Crystal & Space group & Method & Mean distance from Ce to its 11 nearest neighbours [Å] \\
\hline
B$_{3}$C$_{5}$Ce$_{2}$U$_{2}$ & Pmm2 & r2SCAN & 2.638 \\